First-principles data

| Compound | Symmetry | System | Functional | Calculated band gap [eV] |
|---|---|---|---|---|
| HgS2Te3Zn4 (11-20) | No. 160 | 8.3 Å slab | HSE06 hybrid DFT | 2.19 |